DFT results

crystal & symmetry & case & theory & result & observed \\
\hline
orthorhombic PtAu & #65 & (100) face, 5.6 Å thick film & HSEsol & calculated E$_g$ 0.00 eV & bulk Au0.5Pt0.5 (alloy): band gap = 0 eV (metallic, no gap) \\
monoclinic CaMnF$_6$ & #12 & (010) face, 14.3 Å thick film & GGA-PBEsol & electron affinity χ 6.24 eV & - \\
monoclinic Ga$_2$AlAsTe$_3$ & #8 & - & HSE03 & calculated E$_g$ 0.60 eV & - \\
Ta4W & - & (100) film, about 7 Å thick ({210} on the underlying cubic axes), with Nb for the outermost Ta & HSE06 hybrid DFT & calculated E$_g$ 0.00 eV & - \\